bare W(110) surface, reaction Hf(NMe2)4 → C8H23HfN4* + H* (by C-H scission; Hf(NMe2)4 = tetrakis(dimethylamido)hafnium) at a full inhibitor layer of acetone (bound by acetone → C3H5O* + ½ H2; 4.7 per nm²), less one molecule per cell,, cell footprint 1.48 nm², gas pressure set to 10 Pa | transition-state theory on optB88-vdW//r2SCAN+rVV10 (remark: not checked against measurements; assumes that the H is carried off; with estimated vibrations) | log10 of the site-normalized net reaction rate in s⁻¹ at 150 °C, with competing channels neglected -2.6 | log10 of the site-normalized net reaction rate in s⁻¹ at 250 °C, with competing channels neglected -3.4 | log10 of the site-normalized net reaction rate in s⁻¹ at 350 °C, with competing channels neglected -3.9
bare (100) face of TiN, reaction CCTBA → Co2(CO)5(C6H10)* + CO* (CCTBA = dicobalt hexacarbonyl tert-butylacetylene) at a full inhibitor layer of aniline (bound by aniline → C6H6N* + ½ H2; 4.5 per nm²), less one molecule per cell,, cell footprint 1.78 nm², gas pressure set to 10 Pa | transition-state theory on optB88-vdW//r2SCAN+rVV10 (remark: not checked against measurements; with estimated vibrations) | Arrhenius E_a of the reaction from the adsorbed state at 250 °C 1.42 eV | lg(k/s⁻¹) for the reaction starting from the adsorbed state, 250 °C -0.8 | log10 of the back-reaction rate constant in s⁻¹ at 250 °C 12.5 | log10 of the forward rate per site in s⁻¹ at 250 °C, ignoring the reverse reaction -6.3
bare Cu(110) surface, reaction Ru(tmm)(CO)3 → Ru(CO)3* + tmm* (Ru(tmm)(CO)3 = tricarbonyl(trimethylenemethane)ruthenium) at a full inhibitor layer of (dimethylamino)trimethylsilane (bound by SiMe3(NMe2) → SiC5H14N* + ½ H2; 1.9 per nm²), 1.08 nm² periodic slab model | optB88-vdW//r2SCAN+rVV10 (remark: not checked against measurements; a surface atom is drawn up, over an unknown barrier; the inhibitors move aside, over an unknown barrier) | energy change of reaction from isolated reactants to adsorbed products -0.25 eV
a-HfO2 with a surface OH coverage of 6.7 per nm², HfCl4 adsorbed on a full inhibitor layer of butyltrihydroxysilane (bound by Si(nBu)(OH)3 + OH* → SiC4H11O3* + H2O; 4.2 per nm²), less one molecule per cell,, cell footprint 1.19 nm², gas pressure set to 10 Pa | transition-state theory on r2SCAN+rVV10 (remark: not checked against measurements; one patch of a glass that a learned potential made; the reference layer relaxed to a lower form; with estimated vibrations) | common logarithm of the fraction of sites occupied by the intact molecule at equilibrium at 250 °C, disregarding reactions 0.0
hydroxylated monoclinic ZrO2(-111) facet bearing 4.5 bridging OH groups per square nanometer, reaction [C4H9S]* + MoO2Cl2 → Cl* + [C4H9S]MoO2Cl* at a full inhibitor layer of butanethiol (bound by BuSH + OH* → C4H9S* + H2O; 3.0 per nm²), cell footprint 1.33 nm², gas pressure set to 10 Pa | transition-state theory on r2SCAN+rVV10 (remark: not checked against measurements; from a constrained structure, not a true saddle; in the adsorbed product the ligand only bridges to the surface; no saddle was found; the product can fall back, so it assumes a further step that takes 1 s; with estimated vibrations) | log10 of the site-normalized net reaction rate in s⁻¹ at 250 °C, with competing channels neglected 1.9 | log10 of the site-normalized net reaction rate in s⁻¹ at 400 °C, with competing channels neglected 1.4 | log10 of the site-normalized net reaction rate in s⁻¹ at 550 °C, with competing channels neglected -0.7
native oxide of tungsten, modeled as amorphous WO3 with 4.1 OH per nm², reaction [C2H5O]* + MoCl5 → Cl* + [C2H5O]MoCl4 at a full inhibitor layer of ethanol (bound by EtOH + OH* → C2H5O* + H2O; 3.4 per nm²), 1.46 nm² periodic slab model | optB88-vdW//r2SCAN+rVV10 (remark: not checked against measurements; a higher saddle may lie on the way; an unconfirmed saddle; one patch of a glass that a learned potential made) | transition-state energy relative to the separated reactants 0.64 eV | activation barrier from the adsorbed state 1.78 eV
β-Si3N4(0001) with 6.0 OH and 6.0 NH per nm², carrying the product of Mo(cht)(CO)3 → Mo(cht)(CO)2* + CO, H2 adsorbed, cell footprint 1.50 nm², gas pressure set to 10 Pa | transition-state theory on HSE06-D3(BJ)//r2SCAN+rVV10 (remark: not checked against measurements; the precursor's own reaction is doubtful; the slab has a lower form) | common logarithm of the fraction of sites occupied by the intact molecule at equilibrium at 250 °C, disregarding reactions -7.5
bare Ru(0001), reaction HfCp2Me2 → C12H15Hf* + H* (by C-H scission; HfCp2Me2 = bis(cyclopentadienyl)dimethylhafnium) at a full inhibitor layer of trimethoxy(propyl)silane (bound by Si(nPr)(OMe)3 → SiC6H15O3* + ½ H2; 1.9 per nm²), less one molecule per cell,, 1.57 nm² cell | rev-vdW-DF2//r2SCAN+rVV10 (remark: not checked against measurements) | transition-state energy relative to the separated reactants -0.85 eV | activation barrier from the adsorbed state 0.49 eV | inhibitor-induced shift in transition-state energy (inhibited minus uninhibited surface, each at its best site) 0.18 eV | energy change of reaction from isolated reactants to adsorbed products -1.65 eV
a-Al2O3 with a surface OH coverage of 7.2 per nm², reaction O-[C3H9Si]* + MoO2(acac)2 → O-MoO(acac)2(O[C3H9Si])* (MoO2(acac)2 = bis(acetylacetonato)dioxomolybdenum) at a full inhibitor layer of (dimethylamino)trimethylsilane (bound by SiMe3(NMe2) + H* → SiC3H9* + C2H7N; 2.7 per nm²), less one molecule per cell,, 1.11 nm² periodic slab model | ωB97M-V//r2SCAN+rVV10 (remark: not checked against measurements; an unconfirmed saddle; crowded by its periodic images; one patch of a glass that a learned potential made; the slab has a lower form) | activation barrier from the adsorbed state 2.55 eV
bare Pt(111), reaction HfCl4 → HfCl3* + Cl* at a full inhibitor layer of aniline (bound by aniline → aniline*; 1.8 per nm²), 1.67 nm² cell, gas at 10 Pa | transition-state theory on r2SCAN+rVV10 (remark: not checked against measurements; from a constrained structure, not a true saddle; the top may be a constrained point on the way into the layer; with estimated vibrations) | log10 of the back-reaction rate constant in s⁻¹ at 250 °C 2.8
hydroxylated hexagonal La2O3(0001), with 10.0 OH per nm², reaction Ru(tmm)(CO)3 → RuC7H6O3* (in which the surface's O-H bond parts; Ru(tmm)(CO)3 = tricarbonyl(trimethylenemethane)ruthenium) at a full inhibitor layer of butanethiol (bound by BuSH + OH* → C4H9S* + H2O; 5.8 per nm²), 1.20 nm² cell, gas at 10 Pa | transition-state theory on optB88-vdW//r2SCAN+rVV10 (remark: not checked against measurements; from a constrained structure, not a true saddle; the slab has a lower form; the surface has many forms, and lower ones may exist; with estimated vibrations) | Arrhenius E_a of the reaction from the adsorbed state at 250 °C 5.96 eV | lg(k/s⁻¹) for the reaction starting from the adsorbed state, 250 °C -45.1 | log10 of the probability of reaction per gas-surface collision at 250 °C -59.2
adsorbate-free (111) surface of CoSi2 whose outermost trilayer is Si-Co-Si, reaction [C4H9S]* + HfCl4 → Cl* + [C4H9S]HfCl3 at a full inhibitor layer of butanethiol (bound by BuSH → C4H9S* + H*; 3.6 per nm²), less one molecule per cell,, cell footprint 1.10 nm², gas pressure set to 10 Pa | transition-state theory on rev-vdW-DF2//r2SCAN+rVV10 (remark: not checked against measurements; with estimated vibrations) | Arrhenius E_a of the reaction from the adsorbed state at 250 °C 0.48 eV | lg(k/s⁻¹) for the reaction starting from the adsorbed state, 250 °C 8.0 | log10 of the back-reaction rate constant in s⁻¹ at 250 °C 11.9 | k_B T² d ln k_des/dT for the gaseous product at 250 °C 1.21 eV | log10 k in s⁻¹ for the product desorption step at 250 °C 7.4 | log10 of the probability of reaction per gas-surface collision at 250 °C -8.6